First-principles data

Q: What does PBEsol on HSE06 geometries give for the B_Al–Be_Al pair in wurtzite AlN (charge 0, spin 1/2, about C1 symmetry)?
A: The total spin-up minus spin-down population of the Al atoms is 0.03 electrons, the total spin-up minus spin-down population of the B atoms is -0.01 electrons, the total spin-up minus spin-down population of the Be atoms is 0.01 electrons and the total spin-up minus spin-down population of the N atoms is 0.97 electrons.